Within TASK, an S vacancy with added N near the interface of amorphous Al2O3 on monolayer MoS2 (1.5 Å into the monolayer MoS2 from interface 1) (remark: one site in one model; the same calculation in HSE06 missed its lab check) is found to have an E(+1/0) − Ev, 1L-MoS2 of 0.23 eV and an E(0/-1) − Ev, 1L-MoS2 of 0.80 eV.
Within HISS, a twofold-coordinated O with a dangling bond (bonded to two Hf) near the a-HfO2/monolayer-MoS2 interface (in the amorphous HfO2, 1.5 Å away from interface 2) (remark: one site in one model; the same calculation in HSE06 missed its lab check) is found to have an E(+1/-1) − Ev, 1L-MoS2 of 0.63 eV.
an O vacancy with added N near the interface of amorphous SiO2 on monolayer MoS2 (1.8 Å into the amorphous SiO2 from interface 1) was studied in HSE06+D3(BJ) (remark: one site in one model; this method missed its lab check), where its E(0/-1) − Ev, 1L-MoS2 equals 1.01 eV.